r2SCAN+rVV10 shifted to the HSE06 gap run on CeGdO2I2 (P4mm, no. 99) finished: long-wavelength refractive index = 1.98, ε_inf = 3.92, optical constant n at 589 nm = 2.01, long-wavelength refractive-index anisotropy = 0.084, birefringence (λ = 589 nm) = 0.090, V-number = 43
r2SCAN+rVV10 run on Ag3ThBr8 (R-3m, no. 166) finished: NN Ag–Br separation = 2.69 Å, NN Th–Br separation = 2.85 Å
r2SCAN run on CaAu4Al8Si (I4/mmm, no. 139) finished: average interband ε₂ between 800 and 2500 nm = 38
r2SCAN run on Sr3Co2Ga3 (C2/m, no. 12) finished: D(EF) = 0.65 per eV per atom
r2SCAN+rVV10 run on TlPbDyBr6 (P-31c) finished: conduction-band density-of-states effective mass = 2.7 m_0, effective density of states in the conduction band at room temperature = 1.1e+20 cm⁻³, gap to the next-higher conduction band = 0.00 eV, hole eff. mass = 1.1 m_0, mdh* = 1.1 m_0, NV (300 K) = 2.7e+19 cm⁻³
r2SCAN run on Y3AgIn2 (P4/mmm, no. 123) finished: shear modulus G = 31.5 GPa, elastic modulus = 81.5 GPa, lateral contraction ratio ν = 0.29, ρ_calc = 6.51 g/cm3, incompressibility K = 65.4 GPa, universal elastic anisotropy index = 0.92
r2SCAN run on MgCu4Ge2 (R-3m, no. 166) finished: interband part of Im ε(ω) at a photon energy of 3 eV = 15, interband part of Im ε(ω) at a photon energy of 5 eV = 6.9
r2SCAN shifted to the HSE06 gap run on CsNa2Hg2F7 (I4/mmm, no. 139) finished: long-wavelength refractive index = 1.60, ε_inf = 2.57, optical constant n at 589 nm = 1.63, long-wavelength refractive-index anisotropy = 0.017, birefringence (λ = 589 nm) = 0.021, V-number = 32